| Compound | System | Functional | Remark | Result |
|---|---|---|---|---|
| B substituting for Si at the C54-TiSi₂(111)/Si(001) interface | 1.12×10¹⁴ atoms/cm² | r2SCAN meta-GGA | another sort of site lies lower; a lone dopant may differ; an idealized interface; this method failed its lab check | change in the conduction-band Schottky barrier with dopant segregation (doped − undoped) 0.08 eV |
| TaN on ZnSe(001) | - | r2SCAN with HSE06 band edges | this method failed a lab check: a barrier's change between two contacts on one III–V crystal; this method failed a lab check: a barrier's change between two nitrides or other such compounds on Si or Ge | n-type Schottky barrier height 1.29 eV; p-type Schottky barrier height 1.00 eV |
| Sr-terminated SrHfO₃(010) with a La(001) overlayer | - | r2SCAN+rVV10 | this method failed a lab check: a work of adhesion's change between two substrates | work of separation 1.31 J m⁻²; work of adhesion (capped at twice the metal surface energy) 1.31 J m⁻²; wetting angle θ 56 degrees |
| LaH₂(111)/BaSe(100) | - | r2SCAN+rVV10 with HSE06 band edges | this method failed a lab check: a barrier's change between two metals on one substrate | n-type Schottky barrier height 0.01 eV; p-type Schottky barrier height 2.66 eV |